Task: estimate the transition-state theory on r²SCAN+rVV10 result for the reaction N-H* + Hf(NMe2)4 → N-Hf(NMe2)3* + HNMe2 (Hf(NMe2)4 = tetrakis(dimethylamido)hafnium) at a full inhibitor layer of HCOOH (bound by HCOOH + NH2* → CHO2* + NH3; 4.3 per nm²), less one molecule per cell, on a-Si$_3$N$_4$ with an areal density of 4.3 per nm² for NH$_2$ and 4.3 per nm² for NH (1.16 nm² cell, gas at 10 Pa) (remark: not checked against measurements; an unconfirmed saddle; its edge-sharing tetrahedra may be unusually reactive; one patch of a glass that a learned potential made; other bonds change too; the separated products may be too high; the slab has a lower form; with estimated vibrations).
Answer: log10 of the net rate per site in s⁻¹, ignoring competing reactions (150 °C) -0.1, log10 of the net rate per site in s⁻¹, ignoring competing reactions (250 °C) -1.2 and log10 of the net rate per site in s⁻¹, ignoring competing reactions (350 °C) -1.9